DFT results

According to r2SCAN+rVV10, an argon interstitial defect (Ar<sub>i</sub>) in ZnMgSe<sub>2</sub> [P-4m2] (an ordered alloy) has a nearest-neighbour Ar–Zn distance, charge state +2 of 2.73 Å and a nearest-neighbour Ar–Mg distance, charge state 0 of 2.51 Å.